Computed values

| Crystal | Space group | Case | Functional | Result |
|---|---|---|---|---|
| ScTiAg4 | P4/mmm | Pd substituting for Ag (next to 5 Ag, 4 Sc and 1 Ti), 1 in 16 | r2SCAN meta-GGA | lattice constant a 3.454 Å; lattice constant c 8.857 Å; mean distance from the doped site to its 10 nearest neighbours 2.857 Å; change in volume per atom -0.654 % |
| Cl2 Co1 S2 | C2/m | substitutional N impurity at the S site (3-fold site), on 1 of 12 sublattice sites | r2SCAN meta-GGA | lattice constant a 5.880 Å; lattice constant b 10.04 Å; lattice constant c 7.333 Å; mean distance from the doped site to its 3 nearest neighbours 1.796 Å; change in volume per atom -2.639 % |
| ordered CaSn0.5Ge0.5Se2 | P2/m | - | r2SCAN meta-GGA | lattice constant a 7.237 Å; lattice constant b 4.174 Å; lattice constant c 7.278 Å |
| Si | P21/m | P substituting for Si (site 6 of 9), 1 in 36 | r2SCAN meta-GGA | lattice constant a 6.597 Å; lattice constant b 3.871 Å; lattice constant c 14.69 Å; mean distance from the doped site to its 4 nearest neighbours 2.348 Å; change in volume per atom -0.557 % |